1. ZnMnSeS (R3m): r²SCAN DOS effective mass m_d* of the conduction band 0.90 m0, effective conduction band density of states (300 K) 2.1e+19 cm⁻³, energy offset of the next same-spin conduction band 0.16 eV, m_h 0.89 m0, m_h* (DOS) 1.8 m0, effective density of states in the valence band at room temperature 6e+19 cm⁻³
2. C8H12Br4 (P21/c): r2SCAN+rVV10 DOS effective mass m_d* of the conduction band 3.8 m0, effective conduction band density of states (300 K) 1.8e+20 cm⁻³, energy offset of the second conduction band from the first 0.00 eV, m_h 3.0 m0, m_h* (DOS) 4.4 m0, effective density of states in the valence band at room temperature 2.3e+20 cm⁻³
3. PbInSeI (R3m): r2SCAN+rVV10 DOS effective mass m_d* of the conduction band 1.3 m0, effective conduction band density of states (300 K) 3.6e+19 cm⁻³, energy offset of the second conduction band from the first 1.34 eV, m_h 0.21 m0, m_h* (DOS) 0.20 m0, effective density of states in the valence band at room temperature 2.2e+18 cm⁻³
4. Ag4CoF7 (P-1): r2SCAN+U DOS effective mass m_d* of the conduction band 15 m0, effective conduction band density of states (300 K) 1.4e+21 cm⁻³, energy offset of the next same-spin conduction band 0.29 eV, m_h 5.0 m0, m_h* (DOS) 9.1 m0, effective density of states in the valence band at room temperature 6.9e+20 cm⁻³